First-principles data

r²SCAN+U (U by linear response) run on Tl2MnVCl6 (Fm-3m), element: V finished: band gap by r2SCAN with its own U alone = 4.50 eV